Relaxed structures from a DFT study of these cases:
- HfCl4 adsorbed on a full inhibitor layer of 1-hexyne (bound by BuCCH + OH* → C6H9* + H2O; 5.0 per nm²) on amorphous HfO2 with 6.7 OH per nm²
- the reaction O-H* + HfCl4 → O-HfCl3* + HCl at a full inhibitor layer of 1-hexyne (bound by BuCCH + OH* → C6H9* + H2O; 5.0 per nm²) on amorphous HfO2 with 6.7 OH per nm²
- the reaction HfCl4 → HfCl3* + Cl* at a full inhibitor layer of 1-hexyne (bound by BuCCH + OH* → C6H9* + H2O; 5.0 per nm²) on amorphous HfO2 with 6.7 OH per nm²
- HfCl4 adsorbed on a full inhibitor layer of 1-hexyne (bound by BuCCH + OH* → C6H9* + H2O; 5.0 per nm²), less one molecule per cell, on amorphous HfO2 with 6.7 OH per nm²
- the reaction O-H* + HfCl4 → O-HfCl3* + HCl at a full inhibitor layer of 1-hexyne (bound by BuCCH + OH* → C6H9* + H2O; 5.0 per nm²), less one molecule per cell, on amorphous HfO2 with 6.7 OH per nm²
- the reaction HfCl4 → HfCl3* + Cl* at a full inhibitor layer of 1-hexyne (bound by BuCCH + OH* → C6H9* + H2O; 5.0 per nm²), less one molecule per cell, on amorphous HfO2 with 6.7 OH per nm²

They can include metastable forms and reference structures, such as a clean host or a free molecule. Learned potentials proposed many of the starting structures, and made any amorphous part.

A slab (C36H62Hf28O57), relaxed in r2SCAN+rVV10 with the first 49 atoms held:
183
Lattice="11.0452 0 0 -0.3012 10.8186 0 0 0 32.5" pbc="T T F"
H 3.936 6.808 6
O 4.147 7.473 6.655
H 0.503 1.544 7.021
H 2.618 3.776 7.005
O 1.034 0.885 7.479
O 1.971 3.436 7.627
H 6.892 8.544 7.691
O 1.544 9.102 7.869
O 9.528 8.735 8.066
Hf 3.057 7.979 8.209
H 4.377 10.627 8.22
O 2.018 6.307 8.3
O 4.565 9.685 8.312
O 6.901 8.257 8.61
Hf -0.088 9.996 8.559
O 10.165 4.413 8.75
Hf 2.333 1.742 8.914
O 4.261 1.958 8.916
Hf 1.026 4.792 8.981
H 6.879 6.044 8.958
O 9.872 0.572 9.287
O 6.962 5.309 9.578
O 7.571 2.533 9.751
Hf 8.725 8.243 9.782
O 1.72 0.124 9.932
Hf 5.617 9.168 10.042
O 1.548 3.061 10.13
Hf 8.717 4.309 10.109
O 3.958 7.954 10.117
Hf 5.618 2.347 10.356
O 9.403 6.454 10.389
O 10.53 9.066 10.431
O 5.564 0.263 10.567
Hf 8.797 1.012 10.78
O 7.66 9.826 10.836
O 0.983 5.385 10.872
O 5.046 4.194 10.951
O 6.887 7.56 10.973
O 9.74 2.813 11.216
Hf 6.206 5.764 11.69
O 1.466 8.172 11.661
Hf 0.733 10.249 11.7
Hf -0.152 6.857 11.828
Hf 0.517 3.438 11.92
O 7.726 4.499 11.956
O 4.279 2.079 12.061
O 6.846 1.814 12.203
Hf 3.387 7.977 12.179
O 5.192 9.052 12.168
O 9.971 0.188 12.259
O 1.007 1.501 12.353
O 4.183 6.128 12.36
O 2.799 10.18 12.541
Hf 5.134 0.29 12.64
O 10.283 5.039 12.595
Hf 7.377 8.703 12.735
Hf 4.04 3.944 12.809
O 9.403 8.104 12.779
O 2.077 4.059 13.174
O 6.763 6.893 13.457
O 6.683 10.464 13.475
Hf 7.48 3.164 13.577
O 5.798 4.34 13.615
O 0.439 9.925 13.72
O 0.39 6.866 13.922
Hf 10.791 1.083 13.994
O -0.038 3.164 14.213
O 8.862 1.769 14.273
O 2.961 8.098 14.264
O 4.423 0.059 14.572
Hf 10.24 5.149 14.583
Hf 10.133 8.622 14.729
O 3.868 2.813 14.791
O 8.284 4.722 14.832
O 7.921 8.767 14.836
Hf 2.212 10.068 14.791
O 6.511 1.888 14.945
H 5.712 5.004 14.954
Hf 7.892 0.164 15.123
O 1.57 1.236 15.09
Hf 1.892 3.35 15.137
O 3.192 5.263 15.312
Hf 7.475 6.699 15.347
Hf 1.863 6.829 15.425
O 9.603 10.536 15.365
O 9.491 6.852 15.614
O 0.745 5.037 15.834
O 5.822 5.501 15.85
O 0.898 8.652 15.837
Hf 4.867 1.489 15.907
O 6.52 0.046 16.664
Hf 4.252 4.988 17.032
H 6.067 9.977 17.035
C 2.963 10.658 16.984
H 8.675 1.745 17.221
C 6.815 7.644 17.261
H -0.016 0.772 17.433
C 2.512 3.384 17.388
C 5.543 3.053 17.457
C 2.929 6.776 17.577
H 9.826 2.936 17.76
C 3.691 0.32 18.038
C 9.335 2.002 18.06
C 2.03 7.467 18.058
C 6.47 3.252 18.233
C 10.378 0.918 18.296
C 6.334 8.1 18.291
H 0.031 7.937 18.44
H 1.131 9.3 18.435
C 2.12 3.495 18.547
H 9.6 10.776 18.517
C 1.032 8.256 18.754
H 8.108 4.347 18.897
H 11.009 1.183 19.151
C 7.534 3.456 19.184
C 4.628 5.336 19.235
C 4.148 0.905 19.295
H 3.96 1.983 19.255
C 8.474 2.243 19.296
H 5.239 0.811 19.364
H 0.452 5.403 19.445
H 5.482 9.628 19.437
H 7.887 1.343 19.51
H 10.59 3.911 19.463
C 5.805 8.588 19.548
H 4.914 7.998 19.799
C 1.644 3.671 19.9
C 0.33 4.46 19.985
H 9.126 2.404 20.162
H 7.076 3.68 20.155
C 1.178 8.132 20.275
H 1.526 2.692 20.384
H 2.433 4.206 20.443
C 4.816 5.375 20.446
H 7.714 9.078 20.424
H 2.421 0.36 20.471
C 3.512 0.339 20.565
H 1.107 7.08 20.566
H 2.182 8.453 20.567
C 6.826 8.493 20.687
H 10.177 8.648 20.704
H 3.495 10.109 20.69
H 7.156 7.452 20.774
H 0.235 10.001 20.771
H 9.7 6.425 20.988
C 0.135 8.942 21.033
H 8.821 4.907 21.116
C -0.084 4.715 21.428
C 9.649 5.48 21.536
H 3.633 2.184 21.662
C 3.95 1.142 21.784
H 5.045 1.167 21.819
H 0.711 5.272 21.936
C 5.025 5.446 21.885
H 5.95 10.027 21.909
H 10.878 3.757 21.956
C 6.261 8.981 22.013
H 5.907 6.066 22.096
H 3.537 6.973 22.212
H 5.35 8.417 22.247
H 5.263 4.45 22.285
H 2.969 5.349 22.53
C 0.268 8.757 22.537
H 9.401 5.709 22.575
C 3.829 6.016 22.658
H 0.1 7.713 22.817
H 1.271 9.029 22.872
H 8.157 9.442 22.952
H 2.312 0.567 23.083
C 3.405 0.578 23.088
H 10.6 9.369 23.091
C 7.259 8.852 23.154
H 3.443 10.368 23.239
H 7.576 7.813 23.281
H 3.729 1.166 23.949
C 4.122 6.197 24.14
H 6.84 9.193 24.103
H 4.99 6.857 24.255
H 2.658 7.75 24.516
H 4.415 5.233 24.571
H 2.062 6.12 24.81
C 2.937 6.768 24.905
H 3.157 6.879 25.968

A slab (C36Cl4H62Hf29O57), relaxed in r2SCAN+rVV10 with the first 49 atoms held:
188
Lattice="11.0452 0 0 -0.3012 10.8186 0 0 0 32.5" pbc="T T F"
H 3.936 6.808 6
O 4.147 7.473 6.655
H 0.503 1.544 7.021
H 2.618 3.776 7.005
O 1.034 0.885 7.479
O 1.971 3.436 7.627
H 6.892 8.544 7.691
O 1.544 9.102 7.869
O 9.528 8.735 8.066
Hf 3.057 7.979 8.209
H 4.377 10.627 8.22
O 2.018 6.307 8.3
O 4.565 9.685 8.312
O 6.901 8.257 8.61
Hf -0.088 9.996 8.559
O 10.165 4.413 8.75
Hf 2.333 1.742 8.914
O 4.261 1.958 8.916
Hf 1.026 4.792 8.981
H 6.879 6.044 8.958
O 9.872 0.572 9.287
O 6.962 5.309 9.578
O 7.571 2.533 9.751
Hf 8.725 8.243 9.782
O 1.72 0.124 9.932
Hf 5.617 9.168 10.042
O 1.548 3.061 10.13
Hf 8.717 4.309 10.109
O 3.958 7.954 10.117
Hf 5.618 2.347 10.356
O 9.403 6.454 10.389
O 10.53 9.066 10.431
O 5.564 0.263 10.567
Hf 8.797 1.012 10.78
O 7.66 9.826 10.836
O 0.983 5.385 10.872
O 5.046 4.194 10.951
O 6.887 7.56 10.973
O 9.74 2.813 11.216
Hf 6.206 5.764 11.69
O 1.466 8.172 11.661
Hf 0.733 10.249 11.7
Hf -0.152 6.857 11.828
Hf 0.517 3.438 11.92
O 7.726 4.499 11.956
O 4.279 2.079 12.061
O 6.846 1.814 12.203
Hf 3.387 7.977 12.179
O 5.192 9.052 12.168
O 10.027 0.192 12.194
O 1.04 1.501 12.332
O 4.188 6.138 12.339
O 10.269 5.053 12.558
O 2.825 10.205 12.576
Hf 5.138 0.285 12.653
Hf 7.378 8.67 12.743
Hf 4.025 3.96 12.779
O 9.353 8.146 12.929
O 2.069 4.109 13.159
O 6.79 6.872 13.452
O 6.705 10.402 13.528
Hf 7.454 3.163 13.56
O 5.787 4.357 13.577
O 0.478 9.907 13.734
Hf 10.793 1.074 13.941
O 0.431 6.859 13.921
O -0.024 3.148 14.132
O 8.873 1.83 14.225
O 2.975 8.119 14.237
Hf 10.28 5.135 14.539
O 4.479 0.148 14.602
O 3.846 2.866 14.699
O 8.325 4.645 14.787
Hf 2.27 10.085 14.768
Hf 10.231 8.606 14.92
O 6.508 1.943 15.046
H 5.602 4.915 15.004
Hf 7.839 0.303 15.14
O 1.562 1.235 15.058
Hf 1.88 3.338 15.103
O 9.473 10.477 15.104
O 3.268 5.34 15.319
Hf 7.47 6.454 15.333
Hf 1.907 6.792 15.429
O 7.592 8.612 15.372
O 9.487 6.783 15.487
O 0.775 4.981 15.77
Hf 4.744 1.663 15.944
O 5.821 5.337 15.897
O 1.018 8.676 15.861
H 9.839 1.233 16.778
O 6.688 10.748 16.911
C 3.444 0.185 17.046
H 8.493 3.383 17.049
Cl 4.821 8.019 16.979
H 10.898 2.582 17.205
Hf 4.199 5.09 17.153
C 2.622 3.31 17.299
Hf 7.086 8.901 17.421
C 10.059 1.97 17.55
C 7.561 6.631 17.598
C 5.306 3.124 17.699
C 2.264 6.436 17.7
Cl 9.558 9.056 17.667
C 8.87 2.836 17.922
C 2.394 10.475 17.861
H 8.045 2.206 18.261
H 10.402 1.393 18.412
C 2.168 3.086 18.418
C 7.848 5.78 18.425
H 1.352 8.834 18.463
C 5.593 2.302 18.567
C 1.431 6.558 18.594
H 10.148 4.369 18.67
C 1.513 9.856 18.814
H 0.536 10.349 18.783
C 9.268 3.816 19.016
C 4.602 5.574 19.277
H 6.578 0.644 19.364
C 8.177 4.81 19.435
H 10.683 6.024 19.522
H 1.115 1.819 19.648
C 5.871 1.417 19.674
C 1.611 2.796 19.714
H 7.257 4.291 19.716
C 0.496 6.681 19.694
H 0.08 7.695 19.715
H 4.136 9.667 19.806
H 4.946 0.886 19.934
H 9.572 3.252 19.906
H 0.815 3.521 19.921
Cl 6.952 9.042 19.874
H 3.354 8.139 20.044
H 8.504 5.365 20.324
C 2.043 9.849 20.253
C 3.389 9.165 20.426
C 4.755 5.669 20.489
H 8.601 10.237 20.469
H 2.416 0.061 20.617
H 3.346 2.013 20.741
H 7.443 2.474 20.698
C 6.414 2.167 20.901
C 2.589 2.788 20.895
H 3.123 3.741 20.927
H 1.286 9.366 20.882
Cl 9.83 0.19 20.995
H 1.62 5.384 21.018
H 5.829 3.081 21.057
C 1.13 6.361 21.056
H 1.923 7.083 21.261
H 6.788 6.854 21.822
C 4.931 5.758 21.927
C 3.828 9.182 21.883
H 6.93 0.384 21.989
H 10.401 5.598 22.005
H 4.845 8.806 22.002
H 1.294 1.579 22.115
H 6.983 5.127 22.08
H 10.589 7.336 22.132
C 6.397 1.323 22.165
C 1.828 2.534 22.191
C 0.097 6.39 22.174
H 1.052 3.302 22.303
H 4.297 6.557 22.329
H 3.798 10.198 22.285
H 5.364 1.05 22.399
H 4.573 4.831 22.395
C 6.381 5.996 22.367
H 3.161 8.578 22.506
H 8.057 2.32 23.132
C 7.014 2.066 23.34
H 3.474 1.734 23.354
C 2.721 2.522 23.422
H 6.476 2.998 23.539
H 3.247 3.472 23.54
C 0.731 6.223 23.548
H 1.296 5.289 23.609
H 1.426 7.04 23.755
H 8.447 7.175 23.798
C 6.502 6.22 23.867
H 8.509 5.434 24.076
H 5.946 7.123 24.144
H 6.993 1.467 24.252
H 2.142 2.349 24.331
H -0.02 6.213 24.339
C 7.953 6.346 24.311
H 6.023 5.39 24.4
H 8.035 6.52 25.386

A slab (C36Cl3H61Hf29O57), relaxed in r2SCAN+rVV10 with the first 49 atoms held:
186
Lattice="11.0452 0 0 -0.3012 10.8186 0 0 0 32.5" pbc="T T F"
H 3.936 6.808 6
O 4.147 7.473 6.655
H 0.503 1.544 7.021
H 2.618 3.776 7.005
O 1.034 0.885 7.479
O 1.971 3.436 7.627
H 6.892 8.544 7.691
O 1.544 9.102 7.869
O 9.528 8.735 8.066
Hf 3.057 7.979 8.209
H 4.377 10.627 8.22
O 2.018 6.307 8.3
O 4.565 9.685 8.312
O 6.901 8.257 8.61
Hf -0.088 9.996 8.559
O 10.165 4.413 8.75
Hf 2.333 1.742 8.914
O 4.261 1.958 8.916
Hf 1.026 4.792 8.981
H 6.879 6.044 8.958
O 9.872 0.572 9.287
O 6.962 5.309 9.578
O 7.571 2.533 9.751
Hf 8.725 8.243 9.782
O 1.72 0.124 9.932
Hf 5.617 9.168 10.042
O 1.548 3.061 10.13
Hf 8.717 4.309 10.109
O 3.958 7.954 10.117
Hf 5.618 2.347 10.356
O 9.403 6.454 10.389
O 10.53 9.066 10.431
O 5.564 0.263 10.567
Hf 8.797 1.012 10.78
O 7.66 9.826 10.836
O 0.983 5.385 10.872
O 5.046 4.194 10.951
O 6.887 7.56 10.973
O 9.74 2.813 11.216
Hf 6.206 5.764 11.69
O 1.466 8.172 11.661
Hf 0.733 10.249 11.7
Hf -0.152 6.857 11.828
Hf 0.517 3.438 11.92
O 7.726 4.499 11.956
O 4.279 2.079 12.061
O 6.846 1.814 12.203
Hf 3.387 7.977 12.179
O 5.192 9.052 12.168
O 10.025 0.194 12.199
O 1.042 1.502 12.332
O 4.188 6.137 12.339
O 10.269 5.05 12.557
O 2.823 10.204 12.576
Hf 5.141 0.285 12.651
Hf 7.377 8.671 12.747
Hf 4.027 3.961 12.779
O 9.354 8.147 12.926
O 2.07 4.105 13.16
O 6.782 6.875 13.454
O 6.703 10.406 13.525
Hf 7.46 3.161 13.56
O 5.789 4.349 13.579
O 0.473 9.909 13.734
Hf 10.798 1.079 13.943
O 0.426 6.858 13.917
O -0.021 3.151 14.139
O 8.877 1.828 14.226
O 2.969 8.121 14.234
Hf 10.28 5.135 14.538
O 4.472 0.149 14.6
O 3.852 2.873 14.714
O 8.321 4.655 14.779
Hf 2.262 10.083 14.763
Hf 10.206 8.611 14.919
O 6.521 1.935 15.05
H 5.632 4.893 14.999
Hf 7.856 0.286 15.138
O 1.568 1.24 15.064
Hf 1.882 3.344 15.106
O 9.504 10.504 15.14
O 3.265 5.347 15.311
Hf 7.474 6.471 15.332
O 7.664 8.634 15.337
Hf 1.898 6.801 15.424
O 9.492 6.777 15.494
O 0.775 4.986 15.774
Hf 4.76 1.657 15.937
O 5.842 5.316 15.896
O 1.009 8.678 15.857
H 9.817 1.157 16.892
Cl 4.879 8.018 16.875
O 6.713 10.744 16.913
H 8.652 3.424 17.018
C 3.467 0.189 17.06
Hf 4.206 5.095 17.13
C 2.598 3.337 17.312
H 10.955 2.404 17.396
Hf 7.112 8.911 17.466
C 7.584 6.643 17.592
C 10.031 1.885 17.673
C 5.286 3.123 17.706
C 2.292 6.463 17.695
Cl 9.576 9.038 17.683
C 8.9 2.863 17.927
C 2.403 10.477 17.858
H 7.992 2.32 18.194
C 2.162 3.104 18.435
C 7.883 5.8 18.423
H 1.335 8.845 18.453
H 10.24 1.294 18.57
C 5.598 2.302 18.567
C 1.464 6.572 18.594
H 10.19 4.359 18.72
C 1.504 9.866 18.802
H 0.534 10.369 18.751
C 9.287 3.827 19.037
H 6.656 0.679 19.344
C 4.62 5.596 19.252
C 8.209 4.839 19.441
H 10.732 6.003 19.528
C 5.917 1.418 19.664
H 1.133 1.832 19.676
C 1.635 2.806 19.742
H 7.282 4.333 19.726
C 0.534 6.673 19.7
H 0.099 7.678 19.726
H 4.115 9.686 19.803
H 5.019 0.845 19.925
H 9.558 3.253 19.933
Cl 6.906 9.051 19.856
H 0.85 3.533 19.981
H 3.345 8.157 20.056
C 2.022 9.862 20.244
H 8.54 5.4 20.325
C 3.371 9.186 20.428
C 4.778 5.704 20.462
H 2.395 0.075 20.604
H 3.392 1.996 20.705
H 7.425 2.579 20.668
C 6.435 2.178 20.895
C 2.65 2.778 20.89
H 3.197 3.725 20.909
H 1.267 9.376 20.874
H 1.703 5.398 21.006
H 5.784 3.038 21.094
C 1.178 6.356 21.058
H 1.946 7.102 21.275
H 6.815 6.886 21.797
H 7.177 0.441 21.924
C 4.95 5.809 21.899
C 3.807 9.225 21.884
H 10.482 5.512 22.002
H 4.833 8.874 22.007
C 6.538 1.304 22.135
H 1.392 1.572 22.15
H 6.995 5.16 22.066
H 10.596 7.253 22.14
C 1.934 2.524 22.211
C 0.145 6.333 22.177
C 6.4 6.035 22.345
H 4.324 6.621 22.288
H 3.753 10.244 22.277
H 5.552 0.898 22.374
H 1.168 3.296 22.355
H 4.578 4.893 22.38
H 3.154 8.612 22.514
H 8.078 2.474 23.123
H 3.63 1.72 23.297
C 7.075 2.088 23.326
C 2.873 2.5 23.408
H 6.431 2.944 23.55
H 3.395 3.453 23.52
H 1.384 5.273 23.61
C 0.784 6.185 23.55
C 6.514 6.267 23.845
H 1.449 7.027 23.759
H 8.448 7.242 23.78
H 8.529 5.503 24.061
H 5.949 7.166 24.115
H 7.132 1.469 24.223
H 2.332 2.308 24.336
H 0.035 6.147 24.342
C 7.962 6.408 24.294
H 6.04 5.435 24.38
H 8.039 6.584 25.368

A slab (C36H62Hf28O57), relaxed in r2SCAN+rVV10 with the first 49 atoms held:
183
Lattice="11.0452 0 0 -0.3012 10.8186 0 0 0 32.5" pbc="T T F"
H 3.936 6.808 6
O 4.147 7.473 6.655
H 0.503 1.544 7.021
H 2.618 3.776 7.005
O 1.034 0.885 7.479
O 1.971 3.436 7.627
H 6.892 8.544 7.691
O 1.544 9.102 7.869
O 9.528 8.735 8.066
Hf 3.057 7.979 8.209
H 4.377 10.627 8.22
O 2.018 6.307 8.3
O 4.565 9.685 8.312
O 6.901 8.257 8.61
Hf -0.088 9.996 8.559
O 10.165 4.413 8.75
Hf 2.333 1.742 8.914
O 4.261 1.958 8.916
Hf 1.026 4.792 8.981
H 6.879 6.044 8.958
O 9.872 0.572 9.287
O 6.962 5.309 9.578
O 7.571 2.533 9.751
Hf 8.725 8.243 9.782
O 1.72 0.124 9.932
Hf 5.617 9.168 10.042
O 1.548 3.061 10.13
Hf 8.717 4.309 10.109
O 3.958 7.954 10.117
Hf 5.618 2.347 10.356
O 9.403 6.454 10.389
O 10.53 9.066 10.431
O 5.564 0.263 10.567
Hf 8.797 1.012 10.78
O 7.66 9.826 10.836
O 0.983 5.385 10.872
O 5.046 4.194 10.951
O 6.887 7.56 10.973
O 9.74 2.813 11.216
Hf 6.206 5.764 11.69
O 1.466 8.172 11.661
Hf 0.733 10.249 11.7
Hf -0.152 6.857 11.828
Hf 0.517 3.438 11.92
O 7.726 4.499 11.956
O 4.279 2.079 12.061
O 6.846 1.814 12.203
Hf 3.387 7.977 12.179
O 5.192 9.052 12.168
O 9.964 0.182 12.261
O 0.997 1.495 12.343
O 4.183 6.122 12.359
O 2.799 10.184 12.532
Hf 5.129 0.286 12.636
O 10.285 5.039 12.59
Hf 7.376 8.703 12.738
Hf 4.044 3.949 12.817
O 9.4 8.101 12.78
O 2.084 4.027 13.173
O 6.756 6.891 13.466
O 6.683 10.468 13.48
Hf 7.486 3.157 13.58
O 5.801 4.326 13.629
O 0.441 9.919 13.719
O 0.388 6.874 13.914
Hf 10.791 1.078 13.988
O -0.041 3.166 14.208
O 2.97 8.1 14.246
O 8.863 1.761 14.274
O 4.432 0.041 14.564
Hf 10.244 5.152 14.575
Hf 10.141 8.612 14.73
O 8.292 4.721 14.813
O 7.922 8.764 14.835
Hf 2.214 10.071 14.786
O 3.878 2.807 14.878
O 6.528 1.909 15.003
H 5.776 4.938 14.963
Hf 7.897 0.159 15.125
O 1.576 1.238 15.057
Hf 1.892 3.344 15.147
O 3.208 5.242 15.254
Hf 7.473 6.702 15.354
Hf 1.889 6.827 15.406
O 9.607 10.522 15.359
O 9.485 6.848 15.618
O 0.756 5.061 15.816
O 0.918 8.638 15.841
Hf 4.878 1.436 15.94
O 5.885 5.413 15.881
H 10.607 2.187 16.585
O 6.519 0.017 16.663
H 8.248 2.841 17.044
Hf 4.259 4.944 16.983
H 6.1 9.946 17.048
C 2.871 10.745 16.965
C 6.795 7.692 17.253
C 2.373 3.534 17.438
C 3.077 6.856 17.438
H 9.863 0.928 17.557
C 10.162 1.98 17.558
C 5.316 2.911 17.627
C 8.997 2.905 17.841
H 9.339 3.949 17.846
C 3.234 0.405 18.098
C 2.384 7.53 18.193
H 10.957 2.096 18.293
C 6.355 8.144 18.305
H 0.12 9.383 18.345
C 6.102 3.242 18.51
H 10.764 7.69 18.488
C 2.139 3.946 18.572
C 0.204 8.52 19.012
C 4.747 5.486 19.121
H 7.982 1.546 19.157
C 8.335 2.582 19.171
C 1.685 8.217 19.246
H -0.024 5.464 19.332
H 5.344 10.646 19.27
H 7.455 4.562 19.359
C 3.2 0.874 19.475
H 3.711 1.843 19.535
C 7.153 3.514 19.461
H 8.586 8.806 19.484
H 2.215 9.147 19.476
H 1.309 1.879 19.632
C 5.842 8.566 19.597
H 1.177 0.149 19.741
H 4.792 8.255 19.669
H 6.998 10.384 19.739
H 10.777 3.806 19.836
H 9.279 10.403 19.75
C 1.792 4.444 19.888
C 5.979 10.053 19.934
H 9.059 2.655 19.99
H 3.773 0.181 20.099
C 1.786 0.997 20.056
C 0.296 4.714 20.064
H 2.368 5.358 20.054
H 1.787 7.58 20.138
C 9.192 9.398 20.174
C 4.955 5.615 20.32
C 10.559 8.772 20.346
H 6.366 7.981 20.365
H 6.78 3.396 20.482
H 2.135 3.737 20.654
H 10.471 7.823 20.883
H 9.079 6.022 20.961
H 0.148 9.408 20.973
H 5.493 1.599 21.142
H 8.655 9.478 21.122
C 5.632 10.313 21.394
C -0.03 5.177 21.478
C 1.8 1.091 21.576
H 9.002 4.389 21.617
H 4.606 9.977 21.595
H 7.133 1.271 21.697
C 9.518 5.349 21.703
C 5.232 5.689 21.745
H 0.494 6.118 21.68
C 6.09 0.955 21.791
H 0.003 2.287 21.752
H 10.764 0.557 21.885
H 2.491 1.885 21.889
H 6.293 5.464 21.926
H 2.207 0.161 21.993
H 6.274 9.689 22.028
H 4.464 3.711 22.133
H 5.075 6.709 22.12
C 0.415 1.356 22.15
H 0.369 4.454 22.198
H 3.322 4.998 22.469
C 4.375 4.714 22.566
H 9.302 5.754 22.694
H 5.776 1.134 22.822
H 0.435 1.438 23.239
C 4.761 4.67 24.037
H 5.798 4.327 24.127
H 3.863 2.741 24.448
H 4.737 5.685 24.451
C 3.844 3.761 24.843
H 2.81 4.112 24.797
H 4.135 3.717 25.894

A slab (C36Cl4H62Hf29O57), relaxed in r2SCAN+rVV10 with the first 49 atoms held:
188
Lattice="11.0452 0 0 -0.3012 10.8186 0 0 0 32.5" pbc="T T F"
H 3.936 6.808 6
O 4.147 7.473 6.655
H 0.503 1.544 7.021
H 2.618 3.776 7.005
O 1.034 0.885 7.479
O 1.971 3.436 7.627
H 6.892 8.544 7.691
O 1.544 9.102 7.87
O 9.528 8.735 8.066
Hf 3.057 7.979 8.209
H 4.377 10.627 8.22
O 2.018 6.307 8.3
O 4.565 9.685 8.312
O 6.901 8.257 8.61
Hf -0.088 9.996 8.559
O 10.165 4.413 8.75
Hf 2.333 1.742 8.914
O 4.261 1.958 8.916
Hf 1.026 4.792 8.981
H 6.879 6.044 8.958
O 9.872 0.572 9.287
O 6.962 5.309 9.578
O 7.571 2.533 9.751
Hf 8.725 8.243 9.782
O 1.72 0.124 9.932
Hf 5.617 9.168 10.042
O 1.548 3.061 10.13
Hf 8.717 4.309 10.109
O 3.958 7.954 10.117
Hf 5.618 2.347 10.356
O 9.403 6.454 10.389
O 10.53 9.066 10.431
O 5.564 0.263 10.567
Hf 8.797 1.012 10.78
O 7.66 9.826 10.836
O 0.983 5.385 10.872
O 5.046 4.194 10.951
O 6.887 7.56 10.973
O 9.74 2.813 11.216
Hf 6.206 5.764 11.69
O 1.466 8.172 11.661
Hf 0.733 10.249 11.7
Hf -0.152 6.857 11.828
Hf 0.517 3.438 11.92
O 7.726 4.499 11.956
O 4.279 2.079 12.061
O 6.846 1.814 12.203
Hf 3.387 7.977 12.179
O 5.192 9.052 12.168
O 9.961 0.186 12.261
O 0.995 1.497 12.345
O 4.18 6.13 12.367
O 2.795 10.182 12.548
Hf 5.128 0.291 12.645
O 10.303 5.04 12.598
Hf 7.38 8.697 12.738
Hf 4.05 3.944 12.818
O 9.401 8.088 12.803
O 2.076 4.039 13.171
O 6.736 6.896 13.456
O 6.687 10.458 13.484
Hf 7.433 3.192 13.569
O 5.791 4.351 13.606
O 0.427 9.912 13.722
Hf 10.779 1.09 13.983
O 0.305 6.88 13.973
O -0.046 3.176 14.214
O 8.854 1.808 14.283
O 2.97 8.066 14.25
O 4.434 0.037 14.585
Hf 10.266 5.132 14.579
O 8.287 4.866 14.701
O 3.862 2.775 14.796
Hf 10.149 8.631 14.759
O 7.929 8.716 14.831
Hf 2.204 10.074 14.806
O 6.497 1.892 14.949
O 1.58 1.216 15.045
H 5.053 5.976 14.998
Hf 7.883 0.204 15.115
Hf 1.911 3.337 15.14
O 3.214 5.225 15.284
O 9.579 10.537 15.315
Hf 7.434 6.687 15.353
Hf 1.891 6.82 15.44
O 0.797 5.032 15.777
O 5.528 6.052 15.849
O 0.941 8.648 15.834
Hf 4.856 1.468 15.927
O 9.504 6.922 15.928
O 6.522 0.078 16.665
H 0.178 2.264 17.012
H 8.712 2.377 17.016
C 2.938 10.689 17.004
Hf 4.214 4.969 17.077
H 6.12 10.034 17.098
H 10.543 0.656 17.224
C 2.498 3.399 17.427
C 7.099 7.927 17.365
C 5.483 3.077 17.474
Cl 7.758 5.119 17.546
C 2.885 6.838 17.52
C 10.63 1.637 17.679
C 9.293 2.292 17.948
C 3.608 0.301 18.1
Hf 9.136 7.046 18.135
C 6.287 2.706 18.325
H 9.46 3.326 18.256
C 6.56 8.318 18.4
Cl 10.085 9.201 18.399
Cl -0.075 5.635 18.453
C 2.541 7.477 18.513
H 0.176 1.525 18.59
C 2.273 3.565 18.627
H 8.157 0.6 18.668
C 8.454 1.597 19.006
H 4.159 1.932 19.239
C 4.751 5.347 19.208
H 1.716 9.171 19.307
C 4.082 0.848 19.369
C 7.211 2.416 19.394
H 4.95 9.167 19.363
H 5.109 0.502 19.532
C 5.896 8.681 19.632
C 2.22 8.266 19.67
H 7.524 3.404 19.767
H 10.903 3.418 19.809
H 9.05 1.453 19.914
C 1.972 3.832 20.023
H 1.968 4.921 20.122
H 5.625 7.737 20.121
H 3.177 8.586 20.098
H 6.669 1.94 20.22
H 6.582 10.621 20.312
C 5.034 5.376 20.4
H 0.422 7.303 20.39
H 2.249 0.961 20.492
Cl 8.541 6.765 20.465
H 7.769 9.35 20.49
C 3.274 0.61 20.643
C 0.638 3.282 20.556
H 2.801 3.487 20.647
C 6.705 9.571 20.589
H 0.715 2.207 20.74
C 1.392 7.607 20.78
H 2.904 10.37 20.882
H 1.904 6.701 21.116
H 4.154 2.367 21.537
H 0.091 5.063 21.611
H 0.714 9.464 21.622
H 9.154 3.569 21.68
C 3.924 1.332 21.819
C 0.22 3.999 21.833
C 5.377 5.441 21.811
H 6.337 5.966 21.912
H 4.892 0.863 22.032
C 1.186 8.536 21.968
C 6.286 9.369 22.038
H 5.203 9.524 22.14
H 5.552 4.428 22.204
H 4.119 7.135 22.279
H 6.474 8.324 22.311
C 9.967 3.443 22.4
H 2.159 8.822 22.389
H 10.057 2.376 22.623
H 1.022 3.926 22.58
H 3.372 5.58 22.608
H 7.199 0.522 22.716
C 4.318 6.134 22.681
H 10.377 7.658 22.659
H 2.09 1.784 22.882
H 8.115 10.085 22.941
C 0.327 7.891 23.048
C 7.042 10.29 22.984
C 3.058 1.311 23.072
H 9.675 3.957 23.318
H 2.862 0.286 23.398
H 0.775 6.956 23.395
H 3.534 1.842 23.898
H 0.215 8.548 23.913
H 6.717 10.161 24.019
C 4.743 6.238 24.14
H 5.656 6.843 24.208
H 5.012 5.24 24.507
H 3.415 7.86 24.711
H 2.738 6.253 24.964
C 3.657 6.841 25.024
H 3.963 6.877 26.07
